Task: estimate the PW6B95-D3(BJ)//ωB97X-D3(BJ) result for the product complex of the gas-phase silylation NiCp(NO) + SiH4 → Ni(SiH3)(NO) + CpH (singlet state) (remark: not checked against measurements; spin-contaminated).
Answer: relative enthalpy ΔH at 298 K (isolated reactants taken as zero) 78.1 kJ mol⁻¹

Task: estimate the transition-state theory on r2SCAN+rVV10 result for the reaction Sr-O + H2 → Sr-H + H-O of one molecule with one Sr-O bond in SrTiO3 with an amorphous structure (d(Sr–O) = 2.47 Å, bond selected for a low-lying product, attacked Sr 8-fold coordinated by O, leaving O bonded to 1 Ti and 2 Sr, angles 102°, 117° to the bond) (remark: not checked against measurements; a learned potential made the glass; other bonds change too; the search is unsure in glasses with a metal; reducing the cations instead may be far more favourable; the attacked bond doesn't fully break; a higher saddle may lie on the way; no tunnelling or back reaction).
Answer: decadic logarithm of the rate coefficient in s⁻¹ for a molecule in the site neighbouring the bond at 400 °C 9.6, log₁₀ k_eff (effective rate per bond in s⁻¹, equilibrium with 1 bar gas, 400 °C) 0.1, decadic logarithm of the rate coefficient in s⁻¹ for a molecule in the site neighbouring the bond at 900 °C 10.8 and log₁₀ k_eff (effective rate per bond in s⁻¹, equilibrium with 1 bar gas, 900 °C) 2.8

Q: What does TASK give for near-interface Zn_Hf in an a-HfO2/a-InGaZnO4 stack (2.6 Å from interface 2 in a-HfO2, coordinated by 6 O) (remark: one site in one model; a metastable level in HSE06; the glass itself may hold the carrier; includes a wider rearrangement of the stack; the same calculation in HSE06 missed its lab check)?
A: The Fermi level above the amorphous InGaZnO4 VBM at which charge states 0 and -1 have equal formation energy is 0.74 eV.

Q: What does HSE06 (partly with r2SCAN force constants) + T-matrix and Boltzmann transport give for a bismuth substitutional (BiC) in diamond (C) (zero net charge, N↑ − N↓ = 1) (remark: the same calculation in r2SCAN missed its lab check; leaves out scattering by the defect's spin or reorientation; from a small supercell, whose images affect the defect strongly)?
A: The lattice thermal conductivity κL (300 K, 1e17 defects/cm³) is 2560 W m-1 K-1, the κ_lat(300 K) at a defect concentration of 1×10¹⁸ cm⁻³ is 2320 W m-1 K-1, the κL at 300 K with 1 × 10¹⁹ defects/cm³ is 1450 W m-1 K-1 and the lattice contribution to the thermal conductivity at 300 K with 1 × 10²⁰ defects per cm³ is 384 W m-1 K-1.

Task: estimate the r²SCAN result for a fluorine–vacancy defect pair (FO–VGa) in β-Ga2O3 (CN(Ga site) = 4 O at 1.84 Å on average, CN(O site) = 3 Ga at 1.91 Å on average, total moment 3 μ_B in the +1 charge state and 2 μ_B in the 0 charge state, using the metastable structure of the +1 charge state) (remark: one charge would lose its carrier to a band; from an extrapolated curve; such values missed their lab check).
Answer: relaxation energy in charge state +1, from the equilibrium geometry of charge state 0 0.54 eV and SHR in charge state +1, from the geometry of charge state 0 14

Q: What does PBE0-D3(BJ)//ωB97X-D3(BJ) give for the protonolysis reaction SiH2IOH(g) + H2O(g) → SiH2(OH)2(g) + HI(g) (remark: the same calculation in ωB97M-V missed its lab check on activation energies)?
A: The enthalpy barrier at 298 K with respect to the free reactants on the singlet potential energy surface is 40.1 kJ mol⁻¹.

Task: estimate the r2SCAN molecular dynamics result for the recoil ejection of O from the surface of initially bare cubic TaN(100), then modified (N replaced by O: 1.3 per nm²) (momentum imparted along the outward normal to the topmost atom, O, held to the surface by 1 O-Ta bond, 0.77 nm² surface cell at 0 K) (remark: not checked against measurements; from the kinematics of one elastic head-on hit from behind, so not a sputtering threshold).
Answer: E_min for He ions to deliver the threshold recoil 14.0 eV, E_min for Ne ions to deliver the threshold recoil 9.09 eV, E_min for Ar ions to deliver the threshold recoil 11.0 eV, E_min for Kr ions to deliver the threshold recoil 16.7 eV, E_min for Xe ions to deliver the threshold recoil 23.2 eV and incident e⁻ energy at the onset of ejection by direct momentum transfer 61.7 keV

Q: What does rev-vdW-DF2//r2SCAN+rVV10 give for the reaction O-H* + Al(acac)3 → O-Al(acac)2* + Hacac (first ligand exchange) on α-Al2O3(0001) hydroxylated to 15.3 bridging OH/nm² (simulation cell of area 1.37 nm²) (remark: r2SCAN+rVV10 missed its lab check on barriers; a higher saddle may lie on the way; crowded by its periodic images; other bonds change too)?
A: The E(TS) − E(adsorbed reactants) is 0.96 eV, the TS energy relative to isolated reactants is -0.37 eV and the E(TS) − E(adsorbed products) is 0.04 eV.

Task: estimate the r2SCAN+rVV10 result for ZB GaN containing 6.25% magnesium and 2.08% tungsten (cation basis) (zero pressure, one Ga44Mg3WN48 SQS) (remark: not checked against measurements).
Answer: energy referenced to the wurtzite polymorph 8.3 meV per formula unit

Q: What does HSE give for Pt on Si's site in 4H-SiC (space group P63mc) (4H polytype, charge -2, spin 1, on the hexagonal site of Si, about C3v symmetry, nucleus: Si with 4 C at 1.80 to 1.90 Å, 3.1 Å from the atom with the most spin, mean of 3 alike) (remark: the ground state is unsure)?
A: The Voronoi spin population of the atom is 0.013 electrons, the net s-electron spin within the atom's projector augmented-wave sphere is 0.003 electrons, the Np↑ − Np↓ in the atom's PAW sphere is 0.004 electrons and the d contribution to the site's PAW-sphere spin magnetisation is 0.002 electrons.

Task: estimate the HISS result for O_i near the SiO2/4H-SiC interface on the polar c-plane faces (depth 0.6 Å in the amorphous SiO2 from interface 2 with the C-face (000-1) 4H-SiC, bonds to 2 Si when charged 0, to 2 Si when charged -2) (remark: one site in one model; a metastable level in HSE06; includes a wider rearrangement of the stack; its rebonding leaves an atom further out short of a bond; the defect moves or rebonds away from this site; not converged with the cell's size; the same calculation in HSE06 missed its lab check).
Answer: thermodynamic transition level ε(-1/-2) relative to the 4H-SiC valence band maximum 2.97 eV

Q: What does rev-vdW-DF2//r2SCAN+rVV10 give for a restructured form of adsorbate-free C54-TiSi2(001) after adsorbing 23.0 F per nm² (cell area 1.57 nm²) (remark: a rebuilt layer, which a real surface needn't reach; r2SCAN+rVV10's magnetism here may be an artefact)?
A: The electronic work function is 5.78 eV and the Δφ vs. the unmodified surface is 1.19 eV.